Computed values

At the HISS level, a (010)-oriented MgCd2STe2 surface (Imm2) (13.2 Å film) shows an ionization potential of 6.29 eV.
According to DFT-r2SCAN, a (100)-oriented ScGe2 surface (Cmcm) (5.8 Å film) has a surface energy of 1.56 J/m².
At the DFT-PBEsol level, Ag3AuSe2 (R32) shows a lowest optical phonon at the zone centre (negative if imaginary) of 55.73 cm⁻¹.
According to DFT-PBEsol, B substituting for N in Sc3AlN2 (P63/mmc) (1 in 16) has a substitution energy of 4.90 eV.
At the DFT (LDA) level, a neutral native As interstitial in Al6P4AsSb (Pm) (48-atom cell, from the pure elements) (remark: doubtful: it includes the strain energy of another functional's geometry) shows a formation energy of 2.67 eV.
According to PET-OMat-S (machine-learned potential), Hf2ZrIrN (Cmcm) has a formation energy of -1.22 eV per atom.
At the DFT-PBEsol level, a film with its surfaces parallel to the (110) planes of CaLaS2 (about 12 Å thick ({100} on the underlying cubic axes)) shows a lattice constant a of 5.728 Å, a lattice constant b of 5.745 Å, a mean distance to the nearest neighbour of 2.788 Å and a height between the outermost atoms of 8.811 Å.
At the r2SCAN+rVV10 level, a (010)-oriented Pb3Zn2S2Te3 surface (Cm) (4.1 Å film) shows an electron affinity of 3.38 eV.
According to DFT-HSE06, a (110)-oriented Pt2Ni3B2 surface (C2/m) (8.4 Å film) has a calculated band gap of 0.00 eV.
At the DFT-r2SCAN level, a (11-20)-oriented Ta2WMoP4 surface (P-6m2) (8.1 Å film) shows a work function of 4.40 eV.
According to SCAN+rVV10, Ta4FePt (P4/mcc) has a density of states within about 0.4 eV of the Fermi level of 0.860 states/eV per atom.
According to DFT-HSE06, TaMo3Ge7Si (Pm) has a density of states within about 0.4 eV of the Fermi level of 0.175 states/eV per atom.